First-principles data

| Formula | Symmetry | System | Theory | Result |
|---|---|---|---|---|
| Co$_{3}$Rh$_{4}$Pt | No. 187 | - | r2SCAN | theoretical density 12.35 g/cm³; formation energy ΔE$_{cp}$ relative to the most competing phases 45 meV per atom; cohesive energy E$_{c}$ 5.22 eV per atom; density of states at the Fermi energy 0.69 per eV per atom |
| Sn3S5 | C2/m | - | r²SCAN+rVV10 | theoretical density 4.41 g/cm³; formation energy ΔE$_{cp}$ relative to the most competing phases 19 meV per atom; cohesive energy E$_{c}$ 3.73 eV per atom |
| VOI | No. 59 | - | r²SCAN+rVV10 | theoretical density 5.23 g/cm³; formation energy ΔE$_{cp}$ relative to the most competing phases 90 meV per atom; cohesive energy E$_{c}$ 4.80 eV per atom |
| Ni$_{3}$Ga$_{2}$Ge | No. 12 | - | r2SCAN | theoretical density 8.14 g/cm³; formation energy ΔE$_{cp}$ relative to the most competing phases 27 meV per atom; cohesive energy E$_{c}$ 4.25 eV per atom; density of states at the Fermi energy 0.51 per eV per atom |
| PdGa$_{2}$S$_{4}$ | No. 65 | no spin | r²SCAN+rVV10 | theoretical density 4.68 g/cm³; cohesive energy E$_{c}$ 3.81 eV per atom; density of states at the Fermi energy 0.061 per eV per atom |
| MgSnO | No. 123 | no spin | r²SCAN+rVV10 | theoretical density 5.67 g/cm³; cohesive energy E$_{c}$ 4.66 eV per atom; density of states at the Fermi energy 0.173 per eV per atom |
| YAl$_{2}$ThO$_{5}$N | No. 26 | - | r2SCAN | theoretical density 7.30 g/cm³; formation energy ΔE$_{cp}$ relative to the most competing phases 108 meV per atom; cohesive energy E$_{c}$ 6.92 eV per atom |
| Sc2Sn3N4 | P-3m1 | - | r²SCAN+rVV10 | theoretical density 5.30 g/cm³; formation energy ΔE$_{cp}$ relative to the most competing phases 263 meV per atom; cohesive energy E$_{c}$ 4.97 eV per atom |